SnSi7 (P-4m2) / r2SCAN / theoretical lowest direct band-gap energy E$_{dir}$ 0.526 eV
hexagonal LaFe$_2$Ga (P6$_3$/mmc, no. 194), fixed LaFe$_2$Si cell / optPBE-vdW / magnetic moment per atom 0.58 μB per atom
monoclinic C$_{10}$H$_4$Br$_2$N$_4$S$_4$ (P2$_1$/c, no. 14), under 4 GPa pressure / HISS / theoretical lowest direct band-gap energy E$_{dir}$ 1.993 eV / hole effective mass (harmonic mean over directions) 0.992 m₀
VPt3 (Pm-3m), +3% biaxial strain in the (001) plane / WC (remark: doubtful) / average electron speed at the Fermi level 2.424 10⁵ m/s
orthorhombic scandium(III) selenide (Sc$_2$Se$_3$) (Pnma, no. 62) / PBE0-1/3 / theoretical energy band gap 2.12 eV [measured: Sc2Se3 (Fddd): band gap = 2.13 eV]
tetragonal BeHg$_4$Te$_5$ (I$\bar{4}$, no. 82), +1.6% isotropic strain within the (001) plane / PBEsol / volume per atom 31.9 Å^3/atom
rhombohedral KIrTe$_2$ (R$\bar{3}$m, no. 166) / MACE-MPA-0 (machine-learned potential) / elastic stiffness coefficient c$_{44}$ 14.82 GPa / Poisson's ratio from the Hill-averaged bulk and shear moduli 0.281 / speed of sound (longitudinal, polycrystalline) 3.100 km s⁻¹ / polycrystalline transverse sound velocity 1.712 km s⁻¹ / Debye temperature from elastic wave velocities 185.7 K
tetragonal CrPt$_5$P (P4/mmm, no. 123), uud spin arrangement / PBEsol / DOS within ~0.4 eV of E$_F$ 0.789 states/eV per atom / degree of spin polarisation around E$_F$ 21.29 % / maximum local spin moment 2.952 μ_B / energy relative to the ferromagnetically initialized state 82.93 meV per Cr atom